Simulation summary

Compound; Symmetry; System; Method; Remark; Result
TaNbWMo; -; (110) film, about 9 Å thick, with Cu for the outermost Mo; PBEsol; -; density of states within about 0.2 eV of the Fermi level 0.831 states/eV per atom
Hf4CN3; P-3m1; -; rev-vdW-DF2; -; density of states within about 0.2 eV of the Fermi level 0.239 states/eV per atom
orthorhombic ZrSnSe4; Pmn21; sheet, 3L; optB88-vdW; -; density of states within about 0.2 eV of the Fermi level 0.328 states/eV per atom
orthorhombic VFePt2; Pmmn; -; MVS; doubtful; "density of states within about 0.2 eV of the Fermi level 0.514 states/eV per atom; spin polarisation near the Fermi level -15.89 %; largest spin moment on one atom 3.030 μB"
Ca9In4; I4/m; (101) surface, 9.8 Å film; PBEsol; -; density of states within about 0.2 eV of the Fermi level 0.760 states/eV per atom
tetragonal CaNiCN; P4/nmm; -; r2SCAN; -; density of states within about 0.2 eV of the Fermi level 0.286 states/eV per atom
CsPtF6; -; (11-20) film, thickness ≈ 8 Å, indices referred to the ordered cell, Br substituted for the outermost F; r2SCAN; -; density of states within about 0.2 eV of the Fermi level 0.696 states/eV per atom
tetragonal RhPt3(100) surface; I4/mmm; 5.8 Å thin film; WC; doubtful; density of states within about 0.2 eV of the Fermi level 1.966 states/eV per atom
EuCo2P2; I4/mmm; -; optPBE-vdW; -; "density of states within about 0.2 eV of the Fermi level 1.047 states/eV per atom; spin polarisation near the Fermi level 60.45 %; largest spin moment on one atom 6.411 μB"
tetragonal HfNb2Si2(101) surface; P4/mbm; 10.8 Å thin film; SG4; -; density of states within about 0.2 eV of the Fermi level 0.571 states/eV per atom
tetragonal ScTi2Ru3; P4/mmm; -; mBEEF; -; density of states within about 0.2 eV of the Fermi level 0.330 states/eV per atom
Ta2W; -; (110) film, about 9 Å thick ({611} on the underlying cubic axes); LDA; -; density of states within about 0.2 eV of the Fermi level 0.976 states/eV per atom
tetragonal Ti3Cu2Ga; P4/mmm; -; optB86b-vdW; -; density of states within about 0.2 eV of the Fermi level 1.024 states/eV per atom
tetragonal Ca2BiAs(110) surface; P4/mmm; 7.5 Å thin film; HSE06; -; density of states within about 0.2 eV of the Fermi level 0.467 states/eV per atom
orthorhombic InGa2Sb3(010) surface; C2221; 9.4 Å thin film; r2SCAN; doubtful: the cells may differ in a second way, such as a distortion that only some of them made, so their differences needn't come from the stated change; density of states within about 0.2 eV of the Fermi level 0.319 states/eV per atom
orthorhombic BaIrIn2(110) surface; Cmcm; 8.2 Å thin film; LDA; -; density of states within about 0.2 eV of the Fermi level 0.792 states/eV per atom